GaO3Si (No. 162)
functional: DFT (r2SCAN)
electronic permittivity by r2SCAN: 3.29

Ba3S5Si (No. 62)
functional: DFT (r2SCAN)
electronic permittivity by r2SCAN: 4.79

AlCu2GaS2Se2 (No. 5)
functional: DFT (r2SCAN)
electronic permittivity by r2SCAN: 7.33

CuCdGaS3 (C2221)
functional: DFT (r2SCAN)
electronic permittivity by r2SCAN: 6.92

AgSTl (No. 62)
functional: DFT (r2SCAN)
electronic permittivity by r2SCAN: 11.88

Al2MgPo4 (No. 82)
functional: DFT (r2SCAN)
electronic permittivity by r2SCAN: 8.07

Cu2MgSSiTe3 (No. 8)
functional: DFT (r2SCAN)
electronic permittivity by r2SCAN: 8.49

Ag2BGaSe4 (No. 82)
functional: DFT (r2SCAN)
electronic permittivity by r2SCAN: 7.96

BaZnOS (barium zinc oxysulfide) (No. 63)
functional: DFT (r2SCAN)
electronic permittivity by r2SCAN: 4.78

wolframite-type gallium orthotantalate (No. 13)
functional: DFT (r2SCAN)
electronic permittivity by r2SCAN: 4.61

Mg4Se5Zn (No. 36)
functional: DFT (r2SCAN)
electronic permittivity by r2SCAN: 4.58

RuSi2 (No. 64)
functional: DFT (r2SCAN)
electronic permittivity by r2SCAN: 17.76

Ca3P14Si8 (No. 14)
functional: DFT (r2SCAN)
electronic permittivity by r2SCAN: 9.77

half-Heusler NbRhSn
functional: DFT (r2SCAN)
electronic permittivity by r2SCAN: 21.70

Ag3PrTe3 (No. 148)
functional: DFT (r2SCAN)
electronic permittivity by r2SCAN: 10.25

In3GaSb4 (I-42m)
functional: DFT (r2SCAN)
electronic permittivity by r2SCAN: 16.14

BeCd4Se5 (No. 82)
functional: DFT (r2SCAN)
electronic permittivity by r2SCAN: 6.37

scheelite calcium wolframate
functional: DFT (r2SCAN)
electronic permittivity by r2SCAN: 3.53
observed: electronic permittivity 3.65 (scheelite, in the basal plane)

Ag2AsCuO4 (No. 1)
functional: DFT (r2SCAN)
electronic permittivity by r2SCAN: 6.36

AgZn3GaSe5 (P1)
functional: DFT (r2SCAN)
electronic permittivity by r2SCAN: 6.78

AlBBaO4 (No. 5)
functional: DFT (r2SCAN)
electronic permittivity by r2SCAN: 2.65

Ge3O9Y2 (No. 176)
functional: DFT (r2SCAN)
electronic permittivity by r2SCAN: 3.16

C3O2S2F4 (P21/c)
functional: DFT (r2SCAN)
electronic permittivity by r2SCAN: 2.48

Cd3MgS4 (No. 215)
functional: DFT (r2SCAN)
electronic permittivity by r2SCAN: 4.94